First-principles data

Within ωB97M-V//ωB97X-D3(BJ), the gas-phase dissociation HfCp(OMe)2 → HfCp(OMe) + OCH3 (remark: not checked against measurements; spin-contaminated) is found to have a bond cleavage energy at 0 K of 4.90 eV.

the gas-phase dissociation TeCl(OiPr) → TeCl + OiPr was studied in B2GP-PLYP-D3(BJ)//ωB97X-D3(BJ) (remark: not checked against measurements), where its bond cleavage energy at 0 K equals 2.35 eV.

Within PBE0-D3(BJ)//ωB97X-D3(BJ), the gas-phase dissociation GaMe(AsH3) → GaMe + AsH3 (remark: not checked against measurements) is found to have a bond cleavage energy at 0 K of 0.13 eV.

the gas-phase dissociation Ru(C2Me2)(CO)4 → Ru(C2Me2)(CO)3 + CO (C2Me2: 2-butyne) was studied in PBE0-D3(BJ)//ωB97X-D3(BJ) (remark: not checked against measurements), where its bond cleavage energy at 0 K equals 0.93 eV.

the gas-phase dissociation POCl2 → PCl2 + O was studied in B2GP-PLYP-D3(BJ)//ωB97X-D3(BJ) (remark: not checked against measurements), where its bond cleavage energy at 0 K equals 4.78 eV.

Within B2GP-PLYP-D3(BJ)//ωB97X-D3(BJ), the gas-phase dissociation IrBr2 → IrBr + Br (remark: not checked against measurements; includes a large, rough spin-orbit shift) is found to have a bond cleavage energy at 0 K of 3.39 eV.

the gas-phase dissociation BeBr2 → BeBr + Br was studied in CCSD(T)//ωB97X-D3(BJ) (remark: not checked against measurements), where its bond cleavage energy at 0 K equals 4.83 eV.

Within PBE0-D3(BJ)//ωB97X-D3(BJ), the gas-phase atomization of LuH to Lu + H (remark: not checked against measurements; includes a large, rough spin-orbit shift; an atom's spin-orbit lowering may be too small) is found to have a bond cleavage energy at 0 K of 2.95 eV.

the gas-phase dissociation B(SH)3 → B(SH)2 + SH was studied in r2SCAN-D4//ωB97X-D3(BJ) (remark: not checked against measurements), where its bond cleavage energy at 0 K equals 4.09 eV.

the gas-phase atomization of HI to I + H was studied in B2GP-PLYP-D3(BJ)//ωB97X-D3(BJ) (remark: not checked against measurements), where its bond cleavage energy at 0 K equals 2.87 eV.

the gas-phase dissociation SiMe2(OiPr) → SiMe(OiPr) + CH3 was studied in ωB97M-V//ωB97X-D3(BJ) (remark: not checked against measurements), where its bond cleavage energy at 0 K equals 2.07 eV.

Within ωB97M-V//ωB97X-D3(BJ), the gas-phase dissociation TaCl4(OEt) → TaCl4 + OEt (remark: not checked against measurements; a structure keeps a stray imaginary mode) is found to have a bond cleavage energy at 0 K of 3.97 eV.

Within r2SCAN-D4//ωB97X-D3(BJ), the reaction Ni(OAc)(g) → Ni(g) + OAc(g) (remark: not checked against measurements; an electronic state is unsure) is found to have a bond cleavage energy at 0 K of 3.70 eV.

the unimolecular gas-phase decomposition of HfF(NH2) to HfF + NH2 was studied in ωB97M-V//ωB97X-D3(BJ) (remark: not checked against measurements; the spin-orbit correction may lower a closed shell slightly too much), where its bond cleavage energy at 0 K equals 4.38 eV.

the reaction InHF(g) → InF(g) + H(g) was studied in CCSD(T)//ωB97X-D3(BJ) (remark: not checked against measurements), where its bond cleavage energy at 0 K equals 0.64 eV.

Within PBE0-D3(BJ)//ωB97X-D3(BJ), the gas-phase dissociation LaMe3 → LaMe2 + CH3 (remark: not checked against measurements) is found to have a bond cleavage energy at 0 K of 2.64 eV.